PBEsol predicts that WPd2Pt [I4/mmm] (+4.5% biaxial strain in the (001) plane) has a volume of 15.2 Å³/atom. LDA gives BaSr2MgBi2O [I4mm, tetragonal] a density of states within about 0.2 eV of the Fermi level of 0.067 states/eV per atom. r²SCAN predicts that YCd4 [Pmma] has a bulk modulus of 61 GPa. WC predicts that Nb5C4N [R-3m, rhombohedral] has a density of states within about 0.2 eV of the Fermi level of 0.388 states/eV per atom. r²SCAN predicts that InGaB4As6 [Cm, monoclinic] (uniaxial ε_[001] = -3%, ε_⊥ = 0) has an energy relative to the unstrained cell of 11.31 meV/atom and a uniaxial stress, positive in tension of -7.204 GPa. r²SCAN-L gives Hf5ZrC2P2 [Amm2, orthorhombic] ((100) in-plane biaxial strain of +3%) a density of states within about 0.2 eV of the Fermi level of 0.399 states/eV per atom. r²SCAN+rVV10 predicts that C5H5N3Te [P-1, triclinic] has a formation energy of 0.07 eV/atom. rSCAN predicts that CsCl-type CoSi [Pm-3m] (-0.8% uniaxial strain along [001]) has a net magnetic moment of 0.46 μB/atom. HSE06 gives Zr2Ti2Si3GeTe4 [Pm, monoclinic] (remark: doubtful: it includes the strain energy of another functional's geometry) a formation energy of -0.77 eV/atom. HSE06+D3 gives C7F5N [Pc] a calculated band gap of 4.86 eV. PBEsol gives NaAlS2 [R3m, rhombohedral] a hole mass (harmonic mean over directions) of 0.790 m_e and a median energy of the optical transitions of 6.245 eV. MACE-MPA-0 (machine-learned potential) gives CaY2GaO [P4/mmm, tetragonal] a formation energy of -1.46 eV/atom.